Simulation summary

compound; space group; system; functional; remark; result
Al5Mo; R-3c; vacancies created by randomly removing Al atoms, Al-site fraction 8%, overall site fraction 6.2/100, no phonons, direction-averaged; LDA + Kubo-Greenwood on PBEsol geometries; "not checked against measurements; many defects may have changed form on relaxing"; "residual resistivity ρ0 121 μΩ cm; residual electrical resistivity normalized by defect concentration 19 μΩ cm per % of sites"
gaseous OsH3⁻; -; triplet, anion of: osmium trihydride; ωB97X-D3(BJ); a ground state's spin is unsure; "harmonic vibrational frequency of mode 1 of 6 (ascending order) 72 1/cm; harmonic vibrational frequency of mode 2 of 6 (ascending order) 137 1/cm; harmonic vibrational frequency of mode 3 of 6 (ascending order) 779 1/cm; harmonic vibrational frequency of mode 4 of 6 (ascending order) 1565 1/cm; harmonic vibrational frequency of mode 5 of 6 (ascending order) 1944 1/cm; harmonic vibrational frequency of mode 6 of 6 (ascending order) 2081 1/cm"
interstitial O in amorphous In-Ga-Zn-O with an In:Ga:Zn atomic ratio of 4:1:1; -; O_a–O_b peroxo species when q = 0, r(O_a–In) = 2.12, 2.29 Å, r(O_b–Ga) = 2.07 Å, r(O_b–In) = 2.17, 2.49 Å; HSE06; "a learned potential made the glass; not checked against measurements, and a related check on crystals missed; a single hole may be bound too weakly; one site in one model; includes a lasting rearrangement of the glass"; "E_CBM - E(2−/−) 1.11 eV; E(2−/−) - E_VBM 1.12 eV"
model 2 of the polar SiO2/4H-SiC interfaces; -; model's 78 Si atoms bonded to four C in the 4H-SiC in a stack; PBEsol on HSE06 geometries; "atoms' shifts narrowly missed their lab check; one small model of the interface; the frozen core made Si's shifts 12% too large in test molecules"; "mean initial-state Si 2p binding-energy shift (relative to the mean line inside the 4H-SiC) -0.01 eV; lowest initial-state Si 2p binding-energy shift (relative to the mean line inside the 4H-SiC) -0.85 eV; highest initial-state Si 2p binding-energy shift (relative to the mean line inside the 4H-SiC) 0.23 eV"
aqueous conversion of [Zn(CH5N)(H2O)5]²⁺ (octahedral, singlet, ligand bound by 1 amine N) to [Zn(CH5N)(H2O)3]²⁺ (tetrahedral, singlet, ligand bound by 1 amine N); -; "balanced by liquid water; ligand, in any protonation state: methylamine"; r2SCAN-D4/SMD//B3LYP-D4 with no outer waters; not checked against measurements; ΔG°(25 °C) 22.6 kJ mol⁻¹
[AuCl3(H2O)] in water; -; four-coordinate square planar, total spin 0; ωB97M-V/SMD//B3LYP-D4 with no outer waters; -; "lowest Au–Cl Wiberg bond index 0.46; highest gold–chlorine Wiberg bond order 0.61; Wiberg bond index between gold and the aqua ligand 0.25"
isolated Cd⁰–Os⁰ atom pair; -; lowest state found, referenced to the free atoms; scalar-relativistic PBE0; not checked against measurements; "interaction energy ΔE_int at 0.9 Å 438.8 eV; interaction energy ΔE_int at 1 Å 273.1 eV"
aqueous cleavage of the Sn-O bond of Sn(OH)3-OZn(OH)(H2O)2 (a cluster model of an oxide of In, Ga, Zn or Sn, such as IGZO or ITO) by H3PO4; -; explicit solvation by 3 further H2O, 1 mol dm⁻³ etchant, mechanism in which the metal first coordinates the new ligand; r2SCAN-D4/SMD//B3LYP-D4; "this method missed its lab check; the metal has fewer neighbors than in many solids, so may react far more easily than its film; the metal may hold too few waters; ωB97M-V's barriers on metals are below measured ones; forms with a further bridge, which can be much lower, were left out"; "free energy of activation ΔG_act (25 °C, max. rise from reactants or any prior minimum, even off-path) 60.1 kJ mol⁻¹; base-10 logarithm of the per-bond Eyring rate in s⁻¹ at 25 °C and an etchant concentration of 1 mol L⁻¹ 2.3"
vacuum-separated Hf0.5Zr0.5O2 (010) slab containing 4 cation planes and constructed from the non-centrosymmetric orthorhombic structure (space group Pca2_1); -; polar direction c, Hf/Zr/Hf/Zr plane sequence, each surface loses 2 O per 27 Å² cell and gains 2 F per O lost; HSE06 on r2SCAN+rVV10 geometries; not checked against measurements; parent-crystal ΔE vs. bulk monoclinic (P21/c) 66.5 meV per cation
Au; Fm-3m; free-standing [100] nanowire (d = 0.47 nm), 4-atom repeat unit, axial transport at 300 K; PBEsol + non-self-consistent spin-orbit coupling on rescaled r2SCAN geometries; not checked against measurements; "ballistic conductance 3.00 G₀; G_ballistic/A 1.39 ×10¹⁵ S/m²; (G_bal/A)/(G_bal/A)_bulk 1.58; conductivity normalised by its bulk value at the same constant τ 1.01"
scandium-doped ZrO2, antipolar orthorhombic phase (Pbca), 6.25% of cation sites doped, 1.56% of oxygen sites vacant as compensation; -; in-plane cell vectors of the polar phase's (111) plane scaled by 0% biaxial strain, own orientation of lowest energy, one special quasi-random Zr30Sc2O63 cell; r2SCAN; not checked against measurements; "short lattice constant of the pseudocubic cell 5.049 angstrom; bpc (apc ≤ bpc ≤ cpc) 5.118 angstrom; max(apc, bpc, cpc) 5.262 angstrom"
organosilicate glass (SiCOH) with two methyl groups to three Si (modelled as Si27C18O45H54); -; reaction Si-CH3 + H2O → Si-OH + CH4 of one molecule with one Si-CH3 bond, at one 1.83 Å bond picked for a low transition state, with the attacked Si bonded to 3 O and 1 C, and the leaving C to 3 H and 1 Si at angles of 111°, 111° and 111° to the bond, with the molecule beside it, before it reacts; r2SCAN+rVV10; the glass is a bond-switching model; "separation between the Si under attack and the departing C 1.83 angstrom; interatomic distance from the attacked Si center to the O of the reacting molecule 3.64 angstrom; distance between the O of the molecule and the transferred H 0.97 angstrom; distance d(C–H) between the leaving and transferred atoms 3.67 angstrom"
amorphous SiO2 with 4.1 OH per nm²; -; "HfCl4 adsorbed on a full inhibitor layer of tris(dimethylamino)(methyl)silane (bound by SiMe(NMe2)3 + H* → SiC5H15N2* + C2H7N; 1.4 per nm²), 1.45 nm² cell, gas at 10 Pa"; transition-state theory on rev-vdW-DF2//r2SCAN+rVV10; "not checked against measurements; one patch of a glass that a learned potential made; the slab has a lower form; with estimated vibrations"; log10(θ) at adsorption-desorption equilibrium for the intact molecule, 250 °C, reactions ignored -7.6
anatase TiO2 supercell of 8 formula units with 1 V substituting for Ti and 1 N for O; -; energetically preferred among the configurations studied, no residual stress, space group No. 8 (Cm), a ≤ b (ideal anatase host axes), monodomain at 0 K with strain held fixed; LDA; the same calculation in r2SCAN+rVV10 missed its lab check; "mean static relative permittivity 42.6; static relative permittivity along the a axis 49.9; total (electronic + ionic) dielectric constant along b 48.8; static permittivity parallel to the c axis 29.0"
amorphous Si3N4 with surface densities of 4.3 NH2 and 4.3 NH per nm²; -; "reaction Mo(CO)6 → MoC6O6(NH2)* (in which the surface's Si-N bond parts, with what it took from the surface in brackets) at a full inhibitor layer of 2,2,6,6-tetramethyl-3,5-heptanedione (enol) (bound by Hthd + NH2* → C11H19O2* + NH3; 1.7 per nm²), less one molecule per cell,, cell footprint 1.16 nm², gas pressure set to 10 Pa"; transition-state theory on ωB97M-V//r2SCAN+rVV10; "not checked against measurements; its edge-sharing tetrahedra may be unusually reactive; one patch of a glass that a learned potential made; the reference layer relaxed to a lower form; the slab has a lower form; with estimated vibrations"; log10 of the rate constant from the adsorbed state in s⁻¹ at 250 °C -5.3
the gas-phase dissociation Zr(MeCp)2⁺ → Zr(MeCp) + MeCp⁺; -; -; ωB97M-V//ωB97X-D3(BJ); "not checked against measurements; a ground state's spin is unsure"; 0 K dissociation energy 7.87 eV